monoclinic Ga2Y3N5 (gallium yttrium nitride) (C2/m)
functional: r²SCAN
calculated lowest direct band-gap energy E_dir: 2.186 eV

LiNbO3-type ZnTiO3 (R3c), +0.75% shear strain between [0001] and [1-100]
functional: r²SCAN
calculated lowest direct band-gap energy E_dir: 3.248 eV
measured: unstrained ZnTiO3 (R-3): band gap 3.06 eV

orthorhombic MgCd2SSe2 (Imm2)
functional: LDA
calculated lowest direct band-gap energy E_dir: 0.951 eV

monoclinic C20H28Br2O4 (P21/c), pressure: 2 GPa
functional: HSE06+D3
calculated lowest direct band-gap energy E_dir: 4.888 eV

MgHg2ZnTe4 (P-4m2), -0.5% uniaxial strain along [001]
functional: DD-RSH-CAM
calculated lowest direct band-gap energy E_dir: 1.323 eV

rhombohedral GeBi2Te4 (R-3m), -2.4% uniaxial strain parallel to [11-20]
functional: rVV10
calculated lowest direct band-gap energy E_dir: 0.505 eV
measured: unstrained GeBi2Te4 (R-3m): band gap 0.18 eV

monoclinic Sr2Zr3O8 (strontium zirconium oxide) (C2/m)
functional: LDA
calculated lowest direct band-gap energy E_dir: 4.080 eV

triclinic C4H4Br2 (P-1)
functional: DD-RSH-CAM
calculated lowest direct band-gap energy E_dir: 5.581 eV